Calculated properties

## transfer of a cyclo[CCHCHCHCH] ligand from Ta(cyclo[CCHCHCHCH])(CO)₄* to the Si-terminated TaSi₂(101̄2) surface, leaving Ta(CO)₄*
r2SCAN+rVV10//rev-vdW-DF2 results
remark: this method puts whole depositions too far uphill; the surface itself rearranges
ΔE_rxn (species adsorbed separately): -0.30 eV

## gas-phase reaction GeH₃(SiH₃)⁻ → GeH₂(SiH₃) + H⁻
ωB97M-V//ωB97X-D3(BJ) results
remark: not checked against measurements; the ion is at best metastable
0 K dissociation energy: 2.25 eV

## Chevrel-phase TlMo₆Se₈, structure optimized with r2SCAN
PBEsol + Boltzmann transport with a constant mean free path results
remark: the same calculation in r2SCAN missed its lab check
apparent carrier concentration from the magnitude of the mean Hall coefficient at 295 K: 3.14 ×10²² cm⁻³
carrier Hall mobility normalised to a mean free path of 1 nm at 295 K: 0.448 cm² V⁻¹ s⁻¹

## IGZO (ZnInGaO₄) [R3m, No. 160], Fe replacing Zn, ordered configuration, +1 charge state, 5 unpaired spins, carrier scattering excluded, defect density 1e20 cm⁻³
PBEsol (partly with r2SCAN force constants) + T-matrix and Boltzmann transport results
remark: the same calculation in r2SCAN missed its lab check on dopants that give free carriers; the defect's scattering is probably a little low; leaves out scattering by the defect's spin or reorientation; the real, disordered material conducts heat much less well
average phonon-defect scattering rate at 0.5 THz due to force-constant changes only: 0.0033 ns⁻¹
average phonon-defect scattering rate at 1 THz due to force-constant changes only: 0.049 ns⁻¹
average phonon-defect scattering rate at 1.5 THz due to force-constant changes only: 0.29 ns⁻¹
average phonon-defect scattering rate at 2 THz due to force-constant changes only: 1.7 ns⁻¹
average phonon-defect scattering rate at 3 THz due to force-constant changes only: 11 ns⁻¹
average phonon-defect scattering rate at 4 THz due to force-constant changes only: 14 ns⁻¹

## isolated Ar⁰–Ar⁰ atom pair, energies in the center-of-mass system, collision at zero impact parameter, lowest state found
scalar-relativistic ωB97M-V results
remark: the same calculation in r2SCAN missed its lab check on noble gases' repulsion below 80 eV
distance of closest approach r_0 at E = 1 eV: 2.430 Å
distance of closest approach r_0 at E = 3 eV: 2.121 Å
distance of closest approach r_0 at E = 10 eV: 1.751 Å
distance of closest approach r_0 at E = 30 eV: 1.373 Å
distance of closest approach r_0 at E = 100 eV: 0.988 Å
distance of closest approach r_0 at E = 300 eV: 0.719 Å

## SiHF₂ surface species on tetragonal MoSi₂(110) with Mo and Si in the outermost layer
RPBE//rev-vdW-DF2 results
remark: the same calculation in rev-vdW-DF2 missed its lab check
ΔE_form with HF, SiH₄ and H₂ gases as the energy reference: -2.68 eV

## amorphous In-Ga-Zn oxide (In:Ga:Zn = 1:1:4), O atom (bonded to 2 Ga and 2 Zn; 3.98 Å from the defect) at interstitial H (charge -1; as a hydroxyl; nearest metals Zn at 2.5 Å, In at 2.5 Å, Zn at 2.6 Å, Zn at 2.6 Å and In at 2.7 Å)
LAK on r2SCAN geometries results
remark: such values missed their lab check; a learned potential made the glass; it may ionize in a larger cell; metals trap two of the electrons, and in HSE06 such forms are almost never as stable as charge +1; includes a lasting rearrangement of the glass
¹⁷O C_Q: -2.63 MHz

## CHCO(ads) → CHC(ads) + O(ads) on the Rh(211) surface
RPBE//rev-vdW-DF2 results
energy barrier for the surface reaction from the adsorbed initial state: 1.54 eV

## gas-phase dissociation Rh(acac)(cod)⁺ → Rh(acac) + cod⁺, acac: acetylacetonato, cod: 1,5-cyclooctadiene
ωB97M-V//ωB97X-D3(BJ) results
remark: not checked against measurements; a ground state's spin is unsure; spin-contaminated
0 K dissociation energy: 5.28 eV

## the gas-phase dissociation HfCl3(NMe2)⁺ → HfCl2(NMe2) + Cl⁺
ωB97M-V//ωB97X-D3(BJ) results
remark: not checked against measurements
0 K dissociation energy: 9.76 eV

## SrNi₂Ge [P6₃/mmc, No. 194], structure optimized with r2SCAN
PBEsol + Boltzmann transport with a constant mean free path results
remark: not checked against measurements
orbital MR (B ⊥ I, Bλ = 100 T nm, three-axis average): 1.4 %
orbital MR (B ⊥ I, Bλ = 1000 T nm, three-axis average): 22 %
orbital Δρ_∥/ρ_0 averaged over three axes at Bℓ = 100 T·nm: 0.64 %
orbital Δρ_∥/ρ_0 averaged over three axes at Bℓ = 1000 T·nm: 5.7 %

## FeCl⁺ → Fe⁺ + Cl in the gas phase
ωB97M-V//ωB97X-D3(BJ) results
remark: not checked against measurements; a ground state's spin is unsure
0 K dissociation energy: 3.59 eV

## vacant Ru site on the Al/Ru-terminated (211) facet of RuAl (structure type CsCl), surface reconstruction not considered
RPBE results
remark: the same calculation in r2SCAN missed its lab check on pure metals' adatoms; uses lower magnetic states in which it wasn't relaxed; this ideal face wouldn't be stable in equilibrium
migration barrier along [011̄]: 1.91 eV
energy barrier to migration at right angles to [011̄]: 2.82 eV

## one Nb atom on free-standing monolayer h-BN with a divacancy
RPBE on r2SCAN+rVV10 geometries results
remark: the same calculation in r2SCAN+rVV10 missed its lab check
E_bind at the most favourable binding site, free-atom reference, positive when bound: 8.43 eV
penetration transition-state energy vs. free atom: -7.33 eV
energy change from an adatom on the pristine sheet to the most stable site: -7.97 eV
energy relative to an adatom on the pristine sheet at the transition state for passing through: -6.86 eV

## the gas-phase dissociation Os(OH)3 → Os(OH)2 + OH
CCSD(T)//ωB97X-D3(BJ) results
remark: not checked against measurements; includes a large, rough spin-orbit shift; a ground state's spin is unsure
BDE at 0 K: 3.45 eV

## amorphous phase of Al₃O₃N, reaction Al-O + H2O → Al-OH + H-O of one molecule with one Al-O bond, at one 1.74 Å bond picked for a low transition state, with the attacked Al bonded to 3 O and 1 N, and the leaving O to 3 Al at angles of 117° and 126° to the bond, with the molecule beside it, before it reacts
r2SCAN+rVV10 results
remark: a learned potential made the glass; other bonds change too
Bader atomic charge Q of the attacked aluminum centre: 2.46 e
net atomic charge of the leaving O from Bader analysis: -1.62 e
net Bader charge on the reacting molecule's O: -1.44 e
Bader charge of the transferred hydrogen: 0.65 e

## bare Ru(0001) versus amorphous SiO2 with 4.1 Si-CH3 per nm², initial uptake of tricarbonyl(trimethylenemethane)ruthenium after the inhibitor (dimethylamino)trimethylsilane (100 Pa; a full layer wherever it stays), precursor partial pressure 10 Pa
transition-state theory on r2SCAN+rVV10 (no better than guessing on published processes) results
remark: this method missed its lab check on sticking probabilities; first steps on ideal surfaces, not a film's selectivity; one patch of a glass that a learned potential made; the slab may have a lower form; this approach missed its lab check on selectivity; uptake on Ru(0001) is rough; uptake on methylated SiO2 may be too low
log10 of the uptake rate on Ru(0001) over that on methylated SiO2 (150 °C): 4.8
log10 of the uptake rate on Ru(0001) over that on methylated SiO2 (250 °C): 3.2
log10 of the uptake rate on Ru(0001) over that on methylated SiO2 (350 °C): 2.1

## CCHOH + O → CCHO + OH reaction with all species adsorbed on Ru(0001)
RPBE//rev-vdW-DF2 results
remark: not checked against measurements
ΔE_rxn (species adsorbed separately): 0.71 eV

## an isolated pair of neutral Cu and Os atoms, lowest electronic state found, relative to the separate atoms
scalar-relativistic CCSD(T) results
remark: not checked against measurements; lacks spin-orbit coupling, which matters here; less sure, as one determinant describes the pair poorly
E_int at R = 1.6 Å: 8.527 eV

## CH₃C(O)NC adsorbed on the Ir (111) facet
RPBE//rev-vdW-DF2 results
remark: the same calculation in rev-vdW-DF2 missed its lab check
ΔE_f [CH₄(g)/NH₃(g)/H₂O(g)/H₂(g) reference]: 4.75 eV

## gas-phase dissociative ionization e⁻ + TeMe(SMe) → TeMe + SMe⁺ + 2 e⁻
r2SCAN-D4//ωB97X-D3(BJ) results
remark: not checked against measurements
thermochemical threshold at 0 K: 11.17 eV

## solid C2H10BN (SMILES [BH3-][NH+](C)C), molecular crystal in the P21/c structure, primitive cell of 4 formula units
rev-vdW-DF2 results
remark: this method missed its lab check on differences between like compounds; probably too high, as the crystal has no thermal expansion or disorder
Δ_subS at 298 K and 1 bar: 171 J/(mol K)

## gas-phase ion-pair formation e⁻ + dmae → CH2NMe2⁻ + HCHO⁺ + e⁻, parent molecule: 2-dimethylaminoethoxyl radical
B2GP-PLYP-D3(BJ)//ωB97X-D3(BJ) results
remark: not checked against measurements
thermochemical threshold at 0 K: 11.24 eV

## gas-phase dissociation GaMe2F⁺ → GaMe2⁺ + F
ωB97M-V//ωB97X-D3(BJ) results
remark: not checked against measurements
0 K dissociation energy: 2.11 eV

## CH₂N(C)CHC* → CH₂NC* + CHC* over Ni-terminated δ-Ni₂Si (100) (b < a < c)
rev-vdW-DF2 results
remark: this method missed its lab check
energy barrier for the surface reaction from the adsorbed initial state: 0.67 eV

## hydroxylated monoclinic ZrO2(-111), with 4.5 bridging OH per nm², reaction O-H* + Hf(NMe2)4 → O-Hf(NMe2)3* + HNMe2 (Hf(NMe2)4 = tetrakis(dimethylamido)hafnium) at a full inhibitor layer of ethanol (bound by EtOH + OH* → C2H5O* + H2O; 4.5 per nm²), less one molecule per cell,, 1.33 nm² cell
HSE06-D3(BJ)//r2SCAN+rVV10 results
remark: not checked against measurements
transition-state energy referenced to the reactants at infinite separation: -1.19 eV
activation energy E_a referenced to the adsorbed state: 0.07 eV
shift of the transition-state energy by the inhibitor, inhibited less uninhibited surface, each at its best site: 1.52 eV
energy change of reaction from isolated reactants to adsorbed products: -2.22 eV
overall energy change of reaction from isolated reactants to isolated products: -1.49 eV

## disilicon dinitride oxide (Si₂N₂O) [Cmc2₁, No. 36], Sb replacing Si, charge 0, spin 1/2, about C1 symmetry, nucleus: N with 2 Si at 1.69 Å and 1 Sb at 2.02 Å, 2.02 Å from the atom with the most spin
r2SCAN on HSE06 geometries results
remark: in a test radical the isotropic part was over 25% off the all-electron value
isotropic ¹⁴N hfcc: 57.3 MHz
axial part b of the ¹⁴N hyperfine interaction (A∥ = a_iso + 2b): 11.9 MHz

## borophosphosilicate glass with three B and two P to 14 Si (modelled as Si28B6P4O75), reaction P=O + HF → P(F)-OH of one molecule with one P=O bond, at one 1.46 Å bond picked for a low transition state and for a low product, with the attacked P bonded to 4 O, and the double bond's O to 1 P
r2SCAN+rVV10 results
remark: barely checked against measurements; the glass is a bond-switching model; other bonds change too; probably about 0.2 eV too low, to judge by coupled cluster on molecules; the highest of 2 saddles
E_TS (vs. free gas + empty glass): -0.03 eV
E_act with respect to the molecule's most favorable state next to the bond: 0.53 eV

## gas-phase reaction BH3 + NH3 → BH2(NH2) + H2
ωB97M-V//PBE0-D3(BJ) results
remark: not checked against measurements
reaction enthalpy at 298 K: -139.0 kJ/mol
Δ_rG (298 K, 1 bar): -132 kJ/mol
Δ_rG (500 K, 1 bar): -128 kJ/mol
Δ_rG (700 K, 1 bar): -125 kJ/mol

## wurtzite (B4) ZnO with a bare (101̄0) surface, surface O atom (bonded to 3 Zn, and to Si of the adsorbate; 0.2 Å above the adsorbate-free surface's top heavy atom) beside the adsorbed product of the step SiMe3(NMe2) → SiMe3* + NMe2*, surface coverage 0.75 nm⁻²
r2SCAN ΔSCF on r2SCAN+rVV10 geometries results
remark: its lab check passed, but had no case like this; the product may have lower forms
O 1s core ionization energy (relative to the vacuum level of the surface with no adsorbate, calibrated using one experimental peak): 536.55 eV
ΔBE(O 1s) vs. the substrate peak: 1.08 eV
initial-state O 1s chemical shift referenced to the substrate signal: 0.65 eV
O 1s final-state shift vs. the substrate line: 0.43 eV

## clean β-Ga₂O₃(010) surface, surface Ga atom (bonded to 3 O, and to Cl of the adsorbate; 0.1 Å below the adsorbate-free surface's top heavy atom; one of 2 alike) beside the adsorbed product of the step HfCl4 → HfCl3* + Cl*, surface coverage 0.73 nm⁻²
r2SCAN ΔSCF on r2SCAN+rVV10 geometries results
remark: its lab check passed, but had no case like this; the surface is metastable, as it has a lower form; the product may have lower forms
ΔBE(Ga 2p3/2) vs. the substrate peak: 0.65 eV
initial-state Ga 2p3/2 chemical shift referenced to the substrate signal: 0.77 eV
Ga 2p3/2 final-state shift vs. the substrate line: -0.12 eV

## zinc blende Si₀.₅Ge₀.₅, C in an interstitial position, an ordered alloy, charge -1, spin 1/2, about Cs symmetry, nucleus: Si with 4 Ge at 2.38 to 2.40 Å, 5.74 Å from the atom with the most spin, mean of 4 alike
r2SCAN on HSE06 geometries results
remark: the isotropic part lacks core polarization
Si-29 contact hyperfine constant: -21.5 MHz
²⁹Si anisotropic HFCC A_aniso (A∥ = A_iso + 2A_aniso): -1.40 MHz